Simulation summary

NbSi4C3Ge2 (P3m1) by DFT-r2SCAN (remark: doubtful: it includes the strain energy of another functional's geometry) → formation energy 0.12 eV/atom
As2RuFeO6 (R3m) by PET-OMat-S (machine-learned potential) → volume 14.1 Å³/atom